Relaxed structures from a DFT study of interstitial Li at the As core of the perfect 60° dislocation in GaAs (F-43m)

They can include metastable forms and reference structures, such as a clean host or a free molecule. Learned potentials proposed many of the starting structures, and made any amorphous part.

The defect in the dipole's cell (As288Ga288Li, charge +1), relaxed in r2SCAN:
577
Lattice="18.9511 -19.7375 -0.8986 22.6495 19.7375 0.508 0 0 16.0337" pbc="T T T"
As 24.824 -0.432 -0.229
As 23.016 -3.708 0.012
Ga 18.34 -2.888 0
Ga 25.321 -2.868 0.014
Ga 23.179 -6.171 0.142
As 16.104 -3.76 0.087
As 20.646 -16.86 0.211
Ga 23.022 -16.025 0.209
As 23.185 -13.557 0.237
As 25.602 -10.27 0.231
Ga 20.925 -9.452 0.224
As 20.874 -6.992 0.164
As 27.956 -6.914 0.207
Ga 16.269 -6.201 0.225
As 30.337 -3.432 0.188
Ga 16.125 -16.035 0.269
As 16.276 -13.581 0.328
Ga 25.543 -12.758 0.254
Ga 18.579 -12.741 0.267
As 18.623 -10.286 0.268
Ga 27.943 -9.429 0.272
Ga 30.298 -5.985 0.273
Ga 14.069 -9.482 0.387
As 14.012 -7.06 0.392
Ga 11.643 -3.025 0.423
As 11.135 -0.642 0.395
As 11.786 -10.289 0.513
Ga 32.878 -2.735 0.495
Ga 9.475 -6.374 0.623
As 7.162 -7.051 0.726
As 9.469 -3.99 0.747
As 40.427 -0.436 0.665
As 33.504 -0.316 0.738
Ga 35.916 0.447 0.694
As 36.463 2.869 0.839
Ga 5.168 -2.864 0.877
Ga 1.198 0.442 1.05
Ga 32.14 3.971 1.009
Ga 34.446 7.043 0.962
As 5.702 -0.445 1.075
Ga 8.122 0.31 1.069
As 8.8 2.731 1.145
As 29.904 3.111 1.144
As 32.133 6.359 1.061
Ga 27.565 7.075 1.241
Ga 29.816 10.279 1.165
Ga 11.316 3.388 1.3
As 11.288 6.009 1.282
As 13.658 9.465 1.278
As 27.524 9.495 1.258
Ga 25.333 13.586 1.341
Ga 25.448 3.744 1.412
As 18.412 6.15 1.417
As 25.316 6.188 1.353
Ga 13.667 6.96 1.36
Ga 20.721 6.985 1.404
As 20.672 9.445 1.378
Ga 16.01 10.281 1.355
Ga 22.978 10.282 1.352
As 23.028 12.737 1.381
As 16.065 12.765 1.355
Ga 18.428 13.56 1.398
As 25.501 16.038 1.421
As 16.262 2.827 1.479
As 23.212 2.86 1.504
Ga 18.567 3.683 1.491
As 18.623 16.023 1.459
Ga 20.998 16.865 1.467
As 14.46 -0.556 1.561
Ga 16.689 0.373 1.673
Ga 23.622 0.421 1.732
As 21.366 -0.442 1.751
As 28.275 -0.356 1.773
As 19.522 -3.719 2.026
Ga 21.796 -2.883 1.987
As 26.604 -3.654 2.063
Ga 14.938 -2.948 2.077
Ga 28.948 -2.767 2.121
Ga 30.271 0.906 2.067
Ga 19.537 -16.022 2.224
Ga 22.035 -12.732 2.243
As 22.091 -10.267 2.23
Ga 24.418 -9.449 2.227
As 17.422 -7.016 2.229
As 24.387 -6.975 2.162
Ga 19.698 -6.174 2.16
Ga 26.712 -6.132 2.187
As 17.202 -16.883 2.26
As 19.709 -13.564 2.264
Ga 15.182 -12.73 2.347
As 29.116 -10.304 2.294
Ga 17.483 -9.462 2.277
As 31.476 -6.879 2.308
As 15.2 -10.296 2.376
Ga 12.871 -6.27 2.414
As 12.751 -3.856 2.404
Ga 10.64 -9.523 2.54
Ga 33.856 -6.117 2.456
As 34.016 -3.634 2.506
As 10.614 -7.125 2.6
Ga 36.454 -2.86 2.57
As 36.972 -0.43 2.687
Ga 39.354 0.422 2.678
Ga 6.074 -6.211 2.755
Ga 8.458 -3.102 2.795
Ga 32.572 0.732 2.786
As 6.157 -3.78 2.856
Ga 35.465 3.79 2.863
As 35.541 6.211 2.944
As 2.27 -0.416 3.047
As 33.173 3.087 2.981
As 9.044 -0.733 3.098
Ga 4.646 0.433 3.079
As 5.201 2.863 3.109
Ga 7.642 3.617 3.149
Ga 30.998 7.115 3.089
As 30.966 9.516 3.147
Ga 28.762 3.905 3.166
As 7.749 6.112 3.163
As 28.719 6.312 3.228
As 12.666 2.694 3.318
Ga 10.108 6.917 3.281
As 24.114 9.456 3.348
Ga 12.487 10.332 3.267
Ga 26.396 10.305 3.279
As 26.426 12.74 3.329
Ga 13.147 0.219 3.436
As 26.598 2.914 3.423
Ga 14.985 3.636 3.428
As 14.884 6.124 3.365
As 21.885 6.16 3.414
Ga 17.213 6.974 3.404
Ga 24.165 7.008 3.362
As 17.183 9.448 3.365
Ga 19.515 10.268 3.382
As 19.573 12.731 3.399
Ga 21.904 13.565 3.395
Ga 24.433 16.888 3.441
As 19.768 2.857 3.523
Ga 22.043 3.704 3.493
As 22.098 16.023 3.461
As 17.904 -0.449 3.726
Ga 20.163 0.409 3.714
Ga 27.044 0.499 3.725
As 24.824 -0.432 3.78
As 23.016 -3.708 4.021
Ga 18.339 -2.886 4.009
Ga 25.32 -2.868 4.023
As 16.104 -3.76 4.099
As 20.645 -16.86 4.219
Ga 23.021 -16.025 4.218
As 23.186 -13.558 4.246
As 25.604 -10.271 4.24
Ga 20.925 -9.452 4.232
As 20.874 -6.992 4.173
As 27.956 -6.915 4.215
Ga 16.269 -6.201 4.234
Ga 23.179 -6.171 4.15
As 30.337 -3.431 4.197
Ga 16.125 -16.035 4.278
As 16.276 -13.581 4.336
Ga 25.545 -12.761 4.264
Ga 18.579 -12.741 4.275
As 18.623 -10.286 4.276
Ga 27.946 -9.431 4.282
Ga 30.298 -5.984 4.281
Ga 14.07 -9.482 4.396
As 14.012 -7.06 4.401
Ga 11.644 -3.024 4.429
As 11.134 -0.649 4.396
As 11.786 -10.289 4.521
Ga 32.878 -2.735 4.503
Ga 9.474 -6.374 4.631
As 7.162 -7.051 4.735
As 40.428 -0.436 4.673
As 33.504 -0.315 4.747
Ga 35.915 0.447 4.703
As 9.47 -3.991 4.755
As 36.463 2.869 4.847
Ga 5.168 -2.861 4.886
Ga 32.14 3.97 5.017
Ga 34.446 7.043 4.97
As 5.706 -0.443 5.084
Ga 8.128 0.324 5.079
Ga 1.198 0.441 5.058
As 32.132 6.358 5.07
As 8.818 2.74 5.151
As 29.903 3.111 5.152
Ga 27.564 7.075 5.249
Ga 29.815 10.279 5.174
Ga 11.345 3.444 5.277
As 11.316 6.001 5.263
Ga 13.649 6.934 5.339
As 13.658 9.451 5.285
As 27.523 9.495 5.267
Ga 25.333 13.587 5.35
Ga 25.446 3.743 5.421
As 18.408 6.153 5.418
As 25.315 6.188 5.362
Ga 20.715 6.985 5.413
As 20.671 9.445 5.386
Ga 16.004 10.278 5.359
Ga 22.977 10.282 5.36
As 23.028 12.738 5.39
As 16.065 12.764 5.363
Ga 18.427 13.56 5.406
As 25.502 16.039 5.429
As 16.25 2.835 5.472
As 23.211 2.861 5.513
Ga 18.555 3.687 5.5
As 18.623 16.023 5.467
Ga 20.998 16.864 5.475
As 14.447 -0.548 5.555
Ga 16.675 0.384 5.678
Ga 23.621 0.422 5.741
As 21.365 -0.441 5.759
As 28.274 -0.355 5.782
As 19.521 -3.718 6.035
Ga 21.795 -2.882 5.995
As 26.603 -3.653 6.071
Ga 14.933 -2.936 6.083
Ga 28.948 -2.767 6.129
Ga 30.27 0.905 6.076
Ga 19.537 -16.022 6.232
Ga 22.035 -12.732 6.25
As 22.091 -10.267 6.238
Ga 24.418 -9.45 6.233
As 17.422 -7.016 6.238
As 24.387 -6.975 6.17
Ga 19.698 -6.173 6.169
Ga 26.712 -6.132 6.194
As 17.202 -16.883 6.269
As 19.709 -13.564 6.272
As 29.116 -10.313 6.301
Ga 17.483 -9.462 6.286
As 31.476 -6.881 6.315
Ga 15.182 -12.73 6.355
As 15.2 -10.296 6.385
Ga 12.871 -6.268 6.423
As 12.75 -3.854 6.411
Ga 10.64 -9.523 6.548
Ga 33.855 -6.117 6.462
As 34.016 -3.634 6.514
As 10.614 -7.125 6.608
Ga 36.454 -2.86 6.578
As 36.972 -0.43 6.695
Ga 39.354 0.422 6.686
Ga 6.074 -6.21 6.763
Ga 8.46 -3.099 6.801
Ga 32.572 0.732 6.795
As 6.158 -3.778 6.864
Ga 35.465 3.79 6.871
As 33.173 3.087 6.99
As 35.541 6.211 6.953
As 9.048 -0.731 7.104
As 2.27 -0.416 7.056
Ga 4.646 0.434 7.086
As 5.202 2.863 7.116
Ga 7.645 3.621 7.146
Ga 30.998 7.115 7.097
Ga 28.762 3.905 7.174
As 7.756 6.114 7.17
As 28.719 6.311 7.236
Ga 10.131 6.897 7.24
As 30.965 9.516 7.155
As 12.664 2.705 7.313
Ga 12.484 10.329 7.265
Ga 26.396 10.305 7.287
As 26.426 12.741 7.337
Ga 13.142 0.23 7.433
As 26.598 2.915 7.431
Ga 14.984 3.638 7.431
As 14.878 6.125 7.361
As 21.884 6.16 7.42
Ga 17.208 6.971 7.406
Ga 24.164 7.008 7.37
As 17.181 9.447 7.37
As 24.114 9.456 7.357
Ga 19.512 10.267 7.389
As 19.573 12.731 7.407
Ga 21.903 13.565 7.404
Ga 24.433 16.888 7.449
As 19.764 2.858 7.529
Ga 22.04 3.705 7.501
As 22.098 16.023 7.469
As 17.899 -0.446 7.729
Ga 20.159 0.41 7.721
Ga 27.044 0.499 7.733
As 24.824 -0.432 7.788
As 23.016 -3.708 8.029
Ga 18.337 -2.883 8.016
Ga 25.32 -2.868 8.031
As 16.102 -3.758 8.103
As 20.645 -16.86 8.228
Ga 23.021 -16.025 8.222
As 25.603 -10.271 8.247
Ga 20.925 -9.452 8.24
As 20.874 -6.992 8.181
As 27.956 -6.914 8.222
Ga 16.268 -6.199 8.241
Ga 23.179 -6.171 8.158
As 30.337 -3.43 8.205
Ga 16.125 -16.035 8.286
As 16.276 -13.581 8.345
As 23.186 -13.558 8.253
Ga 25.545 -12.76 8.264
Ga 18.579 -12.741 8.284
As 18.623 -10.286 8.285
Ga 27.945 -9.43 8.281
Ga 30.297 -5.984 8.286
Ga 14.069 -9.481 8.405
As 14.012 -7.059 8.409
Ga 11.645 -3.021 8.436
As 11.137 -0.645 8.403
As 11.786 -10.289 8.53
Ga 32.878 -2.734 8.511
Ga 9.475 -6.373 8.639
As 7.162 -7.051 8.743
As 40.427 -0.436 8.682
Ga 35.916 0.447 8.711
As 9.471 -3.99 8.762
As 33.504 -0.315 8.755
Ga 5.168 -2.861 8.894
As 36.463 2.869 8.856
Ga 32.14 3.97 9.025
Ga 34.446 7.043 8.979
As 5.707 -0.443 9.091
Ga 8.128 0.325 9.084
Ga 1.198 0.441 9.065
As 32.132 6.358 9.078
As 8.818 2.74 9.152
As 29.903 3.111 9.161
Ga 29.815 10.279 9.182
Ga 11.344 3.445 9.272
As 11.317 6.001 9.258
Ga 13.649 6.934 9.334
Ga 27.564 7.075 9.258
As 13.658 9.452 9.288
As 27.523 9.495 9.275
Ga 25.446 3.744 9.429
As 18.408 6.153 9.421
As 25.315 6.188 9.37
Ga 20.716 6.985 9.419
As 20.671 9.445 9.393
Ga 16.004 10.279 9.363
Ga 22.977 10.282 9.368
As 23.028 12.738 9.398
As 16.065 12.764 9.37
Ga 18.427 13.56 9.414
Ga 25.333 13.587 9.358
As 25.502 16.039 9.438
As 16.25 2.834 9.478
As 23.211 2.86 9.52
Ga 18.555 3.687 9.508
As 18.623 16.023 9.476
Ga 20.998 16.865 9.483
As 14.447 -0.549 9.555
Ga 16.674 0.383 9.685
Ga 23.62 0.422 9.749
As 21.364 -0.441 9.766
As 28.274 -0.356 9.79
As 19.521 -3.718 10.041
Ga 21.795 -2.882 10.003
As 26.603 -3.654 10.079
Ga 14.934 -2.936 10.089
Ga 28.948 -2.767 10.137
Ga 30.27 0.905 10.084
Ga 19.537 -16.022 10.24
As 22.091 -10.267 10.246
Ga 24.417 -9.449 10.239
As 17.422 -7.016 10.245
As 24.387 -6.975 10.178
Ga 19.698 -6.173 10.177
Ga 26.712 -6.132 10.201
As 17.202 -16.883 10.277
As 19.709 -13.564 10.28
Ga 22.035 -12.732 10.257
As 29.115 -10.302 10.308
Ga 17.483 -9.462 10.294
As 31.475 -6.878 10.322
Ga 15.182 -12.729 10.364
As 15.199 -10.295 10.394
Ga 12.871 -6.267 10.431
As 12.75 -3.853 10.419
Ga 33.856 -6.116 10.469
As 34.016 -3.633 10.522
Ga 10.64 -9.523 10.557
As 10.614 -7.124 10.616
Ga 36.454 -2.86 10.586
As 36.972 -0.43 10.704
Ga 39.354 0.422 10.695
Ga 6.075 -6.211 10.771
Ga 8.46 -3.101 10.808
Ga 32.572 0.732 10.803
As 6.158 -3.779 10.872
Ga 35.465 3.79 10.88
As 33.173 3.086 10.998
As 35.541 6.211 10.961
As 9.048 -0.732 11.11
As 2.269 -0.416 11.063
Ga 4.645 0.433 11.091
As 5.2 2.863 11.123
Ga 7.641 3.618 11.142
Ga 30.998 7.115 11.106
Ga 28.762 3.905 11.182
As 7.747 6.112 11.178
As 28.719 6.311 11.244
Ga 10.107 6.919 11.198
As 30.966 9.516 11.164
As 12.664 2.697 11.309
Ga 12.486 10.334 11.264
Ga 26.396 10.305 11.295
As 26.426 12.74 11.345
Ga 13.138 0.222 11.429
As 26.598 2.914 11.439
Ga 14.984 3.633 11.437
As 14.886 6.122 11.355
As 21.885 6.16 11.428
Ga 17.214 6.974 11.407
Ga 24.165 7.008 11.378
As 17.183 9.448 11.375
As 24.114 9.456 11.365
Ga 19.515 10.267 11.396
As 19.573 12.731 11.415
Ga 21.904 13.565 11.411
As 19.767 2.856 11.535
Ga 22.042 3.704 11.509
As 22.098 16.022 11.477
Ga 24.433 16.888 11.457
As 17.902 -0.45 11.734
Ga 20.162 0.408 11.729
Ga 27.044 0.499 11.741
As 24.823 -0.432 11.796
As 23.016 -3.708 12.037
Ga 18.338 -2.885 12.024
Ga 25.32 -2.868 12.039
As 16.103 -3.76 12.11
As 20.646 -16.86 12.236
Ga 23.023 -16.025 12.232
Ga 20.925 -9.452 12.248
As 20.874 -6.992 12.189
As 27.956 -6.913 12.231
Ga 16.269 -6.2 12.249
Ga 23.178 -6.171 12.166
As 30.337 -3.431 12.213
Ga 16.125 -16.035 12.295
As 23.185 -13.558 12.261
Ga 25.541 -12.758 12.275
Ga 18.579 -12.741 12.292
As 18.623 -10.286 12.293
As 25.602 -10.27 12.256
Ga 27.942 -9.428 12.293
Ga 30.298 -5.985 12.296
As 16.276 -13.581 12.353
Ga 14.069 -9.481 12.413
As 14.012 -7.059 12.418
Ga 11.645 -3.023 12.444
As 11.135 -0.646 12.41
As 11.786 -10.289 12.538
Ga 32.878 -2.735 12.52
Ga 9.475 -6.374 12.647
As 40.428 -0.436 12.69
Ga 35.915 0.447 12.72
As 7.162 -7.051 12.751
As 9.471 -3.99 12.77
As 33.503 -0.315 12.764
Ga 5.168 -2.864 12.902
As 36.463 2.869 12.864
Ga 32.14 3.97 13.034
Ga 34.446 7.043 12.987
As 5.7 -0.445 13.1
Ga 8.12 0.31 13.091
Ga 1.198 0.442 13.074
As 32.133 6.359 13.086
As 8.796 2.733 13.16
As 29.903 3.112 13.169
Ga 11.307 3.392 13.249
As 11.294 6.012 13.243
Ga 29.816 10.279 13.19
Ga 13.672 6.972 13.305
Ga 27.565 7.075 13.266
As 13.658 9.472 13.296
As 27.524 9.495 13.283
Ga 25.447 3.743 13.437
As 18.412 6.148 13.423
As 25.316 6.188 13.378
Ga 20.721 6.985 13.428
As 20.672 9.444 13.401
Ga 16.012 10.283 13.368
Ga 22.978 10.282 13.377
As 23.028 12.737 13.406
As 16.066 12.767 13.379
Ga 18.429 13.561 13.422
Ga 25.333 13.586 13.366
As 25.501 16.038 13.446
As 16.259 2.825 13.476
As 23.212 2.86 13.528
Ga 18.564 3.681 13.517
As 18.623 16.023 13.484
Ga 20.998 16.865 13.492
As 14.456 -0.555 13.552
Ga 16.685 0.373 13.694
As 21.366 -0.442 13.774
As 28.274 -0.356 13.798
Ga 23.622 0.421 13.757
As 19.521 -3.719 14.05
Ga 21.796 -2.883 14.011
As 26.603 -3.654 14.088
Ga 14.938 -2.943 14.097
Ga 28.948 -2.768 14.146
Ga 30.27 0.905 14.088
Ga 19.538 -16.022 14.249
Ga 24.417 -9.449 14.25
As 24.387 -6.975 14.187
Ga 19.698 -6.174 14.185
Ga 26.712 -6.132 14.211
As 17.202 -16.882 14.285
As 19.709 -13.564 14.289
Ga 22.035 -12.732 14.267
As 22.09 -10.267 14.255
As 29.114 -10.302 14.318
Ga 17.483 -9.462 14.302
As 17.422 -7.016 14.254
As 31.476 -6.88 14.333
Ga 15.182 -12.73 14.372
As 15.2 -10.296 14.402
Ga 12.871 -6.267 14.44
As 12.75 -3.852 14.429
Ga 33.856 -6.117 14.479
As 34.016 -3.634 14.531
Ga 10.64 -9.522 14.565
As 10.614 -7.124 14.624
Ga 36.454 -2.86 14.595
As 36.972 -0.43 14.712
Ga 39.354 0.422 14.703
Ga 6.075 -6.211 14.78
Ga 8.461 -3.101 14.817
Ga 32.571 0.732 14.812
As 6.159 -3.779 14.881
Ga 35.464 3.79 14.888
As 33.173 3.086 15.007
As 35.541 6.211 14.97
As 9.05 -0.732 15.119
As 2.269 -0.416 15.073
Ga 4.644 0.433 15.103
As 5.201 2.863 15.134
Ga 30.998 7.115 15.114
Ga 7.642 3.618 15.165
Ga 28.763 3.905 15.191
As 7.744 6.111 15.187
As 30.966 9.517 15.172
As 12.649 2.649 15.332
Li 12.566 5.171 15.291
As 28.719 6.312 15.253
Ga 10.098 6.92 15.254
Ga 12.484 10.332 15.285
Ga 26.397 10.305 15.304
As 26.599 2.914 15.448
As 14.91 6.139 15.379
As 21.886 6.16 15.438
Ga 17.267 6.986 15.423
Ga 24.166 7.008 15.387
As 17.181 9.454 15.387
As 24.115 9.456 15.373
Ga 19.518 10.268 15.406
As 19.573 12.732 15.424
As 26.426 12.741 15.354
Ga 21.904 13.565 15.42
Ga 13.177 0.141 15.467
As 19.77 2.855 15.545
Ga 15.032 3.597 15.457
Ga 22.045 3.704 15.518
As 22.097 16.022 15.486
Ga 24.433 16.887 15.466
As 17.905 -0.451 15.746
Ga 20.165 0.407 15.738
Ga 27.045 0.499 15.75
